HSE06-D3(BJ)//r²SCAN+rVV10 predicts that the ligand transfer F* + CH3COCl → Cl* + CH3COF, which hands Cl to a top Li atom (originally bonded to 5 F) on LiF(100) surface (A = 1.18 nm² per surface cell) (remark: not checked against measurements) has an E_ads before reaction (negative = bound) of -0.50 eV, a net reaction energy including product desorption, relative to the separated reactants of -0.06 eV, a reaction energy before product desorption, relative to the separated reactants of -0.56 eV and a desorption energy of the product molecule of 0.50 eV.

HSE06 gives Ir_Zr in m-zirconia (charge 0, spin 1/2, about C1 symmetry, nucleus: O with 1 Ir at 1.98 Å and 2 Zr at 2.08 to 2.11 Å, 1.98 Å from the atom with the most spin) a ¹⁷O A-tensor eigenvalue of smallest magnitude of 1.01 MHz, an intermediate-magnitude principal value of the ¹⁷O hyperfine tensor of 3.79 MHz, a largest-magnitude principal value of the ¹⁷O hyperfine tensor of -11.1 MHz and a core contribution to the ¹⁷O Fermi contact term of 1.75 MHz.

r²SCAN-D4//ωB97X-D3(BJ) predicts that the gas-phase adduct of In(NH2)Cl2 with NH3 preceding protonolysis to In(NH2)2Cl and HCl (calculated as a singlet) (remark: not checked against measurements) has a H(298 K) − ΣH(free reactants, 298 K) of -105.9 kJ mol⁻¹.

DD-r²SCAN predicts that P_Si-V_O in tetragonal ZrSiO4 (zirconium silicate) (I41/amd, tetragonal) (most stable configuration of each charge state) (remark: not checked against measurements) has a lowest principal value of the defect elastic dipole, q = +1, Fermi energy at the valence-band maximum (expansion positive) of -10.4 eV, an intermediate principal double-force moment of the defect (elastic dipole, positive = expansive), charge +1, Fermi level at the top of the valence band of -5.5 eV and a P_max(q = +1, EF = E_VBM), largest eigenvalue of the elastic dipole tensor (positive = expansion) of -3.4 eV.

r²SCAN + T-matrix predicts that I_C in cubic C (carbon) (Fd-3m, cubic) (in the q = +1 charge state) (remark: not checked against measurements) has a lowest phonon resonance frequency (sharp or broad resonance) in the scattering phase shifts of 5.9 THz.

G0W0@ωB97X-D3(BJ)//ωB97X-D3(BJ) predicts that gaseous Co(C2H4)2 (name: bis(ethylene)cobalt) (remark: not checked against measurements; spin-contaminated) has a binding energy of occupied level 19 counted down from the HOMO, degenerate levels counted once of 24.1 eV.

r2SCAN predicts that an O atom (bonded to 4 In; 3.13 Å from the defect) at interstitial H (charge -1; as H on metal; nearest metals In at 1.8 Å, In at 2.8 Å, Zn at 2.9 Å, Ga at 3.2 Å and In at 3.2 Å) in amorphous indium gallium zinc oxide with an atomic ratio of In:Ga:Zn = 10:1:1 (remark: such values missed their lab check; a learned potential made the glass; usually not the lowest form at this charge; includes a lasting rearrangement of the glass) has a C_Q (e²qQ/h) of ¹⁷O of -1.74 MHz and a quadrupole asymmetry parameter η of 0.24.

r²SCAN+rVV10 on r²SCAN geometries gives the recoil ejection of F from the surface of HfO2(-111) (monoclinic, fluorinated, 18.3 F/nm²) (kicked atom F, the highest in the slab, with 1 F-Hf bond to the surface, launched at 25° to the outward surface normal, azimuth random among open directions, cell area 1.31 nm², 0 K) (remark: not checked against measurements) a rigid dissociation energy for loss of neutral F (no atoms relaxed) of 7.22 eV.

binary-encounter-Bethe (BEB) theory on G0W0 levels//ωB97X-D3(BJ) gives gaseous iPr-fmd (name: the neutral radical of the N,N'-diisopropylformamidinato ligand) (remark: not checked against measurements) a 70 eV total electron ionisation (EI) cross-section of 23.8 Å², a 100 eV total electron ionisation (EI) cross-section of 23.2 Å², a 200 eV total electron ionisation (EI) cross-section of 18.5 Å², a 500 eV total electron ionisation (EI) cross-section of 10.8 Å² and a 1000 eV total electron ionisation (EI) cross-section of 6.55 Å².

LAK on r²SCAN geometries gives a Ga atom (bonded to 6 O at 1.86 to 2.15 Å) in amorphous In-Ga oxide (In:Ga = 1:5) (defect-free, quenched sample 7) (remark: such values missed their lab check; a learned potential made the glass) a ⁷¹Ga quadrupolar coupling constant C_Q of -25.9 MHz.

r2SCAN gives an O atom (bonded to 4 Zn; 3.10 Å from the defect) at interstitial H (charge +1; as a hydroxyl; nearest metals Zn at 2.4 Å, Zn at 2.5 Å, Zn at 2.6 Å, Zn at 2.7 Å and In at 2.7 Å) in a-In-Zn-O (cation ratio In:Zn = 1:2) (remark: such values missed their lab check; a learned potential made the glass) a C_Q (e²qQ/h) of ¹⁷O of -0.99 MHz and a quadrupole asymmetry parameter η of 0.82.

r²SCAN ΔSCF on r²SCAN+rVV10 geometries predicts that an O atom (in C2H7O3Si; bonded to H and O; accepting an H bond from O, donating an H bond to O) of the adsorbed product of the step O-SiHMe2* + O3 → O-SiMe2(OOOH)* (earlier: SiH2Me2 binds at O-H and loses H as H2) on α-cristobalite SiO2(101) surface with 4.9 single silanol groups per nm² (adsorbed at an areal density of 0.61/nm²) (remark: its lab check passed, but had no case like this; the product may have lower forms; less sure, as electrons probably drifted into a level that the hole pulls down) has a binding energy Eb of the oxygen 1s level with respect to the vacuum level of the surface without adsorbates (calibrated to one measured line) of 539.35 eV, an O 1s CLS relative to the substrate component of 1.38 eV and a screening component of the substrate-referenced oxygen 1s binding-energy shift of -0.10 eV.